First-principles data

Pt<sub>3</sub>TiCa<sub>2</sub>Si<sub>4</sub> (P-4m2, tetragonal) / DFT (r2SCAN) / elastic shear modulus 45.2 GPa / modulus of elasticity 121 GPa / Poisson's ratio σ 0.34 / density 7.72 g/cc / K 125 GPa / universal anisotropy 0.25
BaLaAuSe3 (P21/m) / r²SCAN+rVV10 / elastic shear modulus 22.5 GPa / modulus of elasticity 58.0 GPa / Poisson's ratio σ 0.29 / density 6.65 g/cc / K 44.8 GPa / universal anisotropy 0.62
Cu3Zn (Pm-3m) / DFT (r2SCAN) / elastic shear modulus 50.4 GPa / modulus of elasticity 136 GPa / Poisson's ratio σ 0.35 / density 8.93 g/cc / K 149 GPa / universal anisotropy 2.4
C12HNF10 (C2) / r²SCAN+rVV10 / elastic shear modulus 6.7 GPa / modulus of elasticity 17.8 GPa / Poisson's ratio σ 0.33 / density 2.23 g/cc / K 17.1 GPa / universal anisotropy 4.8
ordered Hf<sub>1.5</sub>Zr<sub>1.5</sub>In (Pmmm, orthorhombic) / DFT (r2SCAN) / elastic shear modulus 60.1 GPa / modulus of elasticity 151 GPa / Poisson's ratio σ 0.26 / density 9.85 g/cc / K 105 GPa / universal anisotropy 0.67
C<sub>4</sub>H<sub>8</sub>N<sub>2</sub>O (P2<sub>1</sub>/c, monoclinic) / r²SCAN+rVV10 / elastic shear modulus 7.4 GPa / modulus of elasticity 19.3 GPa / Poisson's ratio σ 0.30 / density 1.44 g/cc / K 14.9 GPa / universal anisotropy 3.4
AlPtRhMg (F-43m, cubic) / DFT (r2SCAN) / elastic shear modulus 38.4 GPa / modulus of elasticity 107 GPa / Poisson's ratio σ 0.40 / density 10.2 g/cc / K 175 GPa / universal anisotropy 18
PdIn3 (Cmcm) / DFT (r2SCAN) / elastic shear modulus 25.0 GPa / modulus of elasticity 67.4 GPa / Poisson's ratio σ 0.35 / density 8.63 g/cc / K 73.5 GPa / universal anisotropy 1.8